Calculated properties

compound	space group	system	functional	remark	barrier to splitting gaseous CO2 in RPBE [eV]	energy of CO2's fragments side by side in RPBE [eV]	transition-state energy for splitting CO2 in RPBE [eV]
Ag2Ga	P-62m	(11-21) face	RPBE	on the AgGa side of (11−21), nearest to Ag and Ga	1.86	1.70	1.86